{"formula": "barium copper selenide BaCu4Se3", "sg": "Cmcm, No. 63", "xc": "r2SCAN + SOC", "r2SCAN gap with the coupling [eV]": 0.09}
{"formula": "GeO3Sr", "sg": "P2_12_12_1, No. 19", "xc": "DFT (r2SCAN)", "electrons per atom (filled shells, Ge 4s)": 0.6, "band centre from the valence band top (filled shells, Ge 4s) [eV]": -6.37, "electrons per atom (filled shells, Ge 4p)": 1.0, "band centre from the valence band top (filled shells, Ge 4p) [eV]": -3.32, "electrons per atom (filled shells, O 2p)": 5.1, "band centre from the valence band top (filled shells, O 2p) [eV]": -1.58}
{"formula": "CDyFe2Si", "sg": "Cmcm, No. 63", "xc": "DFT (r2SCAN)", "largest spin moment within a sphere without 4f moments [μB]": 1.83, "best other order less best altermagnet [meV per magnetic atom]": -119}
{"formula": "palladium platinum selenide PdPtSe4", "sg": "P2/m, No. 10", "xc": "r2SCAN+rVV10", "permittivity at 633 nm (ε1)": 3.0, "permittivity at 633 nm (ε2)": 26}
{"formula": "ordered Sr0.5Ca0.5Pd", "sg": "P4/mmm, No. 123", "xc": "DFT (r2SCAN)", "mean Bader basin volume (Sr) [Å³]": 19.2, "mean Bader basin volume (Ca) [Å³]": 13.4, "mean Bader basin volume (Pd) [Å³]": 30.6}
{"formula": "Nb5WMo4", "sg": "P4/mmm", "xc": "DFT (r2SCAN)", "nearest neighbours (Nb–Mo) [Å]": 2.78, "nearest neighbours (Nb–W) [Å]": 2.79}
{"formula": "CrS8Sb3", "sg": "R-3m, No. 166", "xc": "r2SCAN+rVV10", "computed band gap [eV]": 0.00}
{"formula": "rubidium zirconium tungsten oxide Rb2ZrW3O12", "sg": "R-3m, No. 166", "xc": "DFT (r2SCAN)", "mean electron effective mass [m_e]": 1.50}
{"formula": "La6O12Sb4Se3", "sg": "Fd-3m, No. 227", "xc": "DFT (r2SCAN)", "electron density of states mass [m_e]": 1.1, "effective density of conduction states at 300 K [per cm³]": 3.1e+19, "distance to the next conduction band [eV]": 0.00, "hole mass [m_e]": 0.37, "hole density of states mass [m_e]": 0.34, "effective density of valence states at 300 K [per cm³]": 5e+18}
{"formula": "barium rhenium sulfide Ba2Re6S11", "sg": "R-3c, No. 167", "xc": "DFT (r2SCAN)", "mean Bader basin volume (Ba) [Å³]": 26.2, "mean Bader basin volume (Re) [Å³]": 13.4, "mean Bader basin volume (S) [Å³]": 23.9}
{"formula": "Sc-Fe-Ga-Sn compound Sc3FeGa3Sn2", "sg": "P-62m, No. 189", "xc": "DFT (r2SCAN)", "plasma frequency [eV]": 1.07, "rms Fermi velocity [×10⁵ m/s]": 2.75, "resistivity times mean free path [×10⁻¹⁶ Ω m²]": 132, "lowest plasma frequency [eV]": 1.05, "highest plasma frequency [eV]": 1.08, "resistivity times mean free path along best axis [×10⁻¹⁶ Ω m²]": 129}
{"formula": "C17H15N3", "sg": "P-1, No. 2", "xc": "r2SCAN+rVV10 shifted to the HSE06 gap", "refractive index at 589 nm (at 37° from c)": 1.58, "refractive index at 589 nm (at 19° from a)": 2.15, "refractive index at 589 nm (at 47° from b)": 2.20}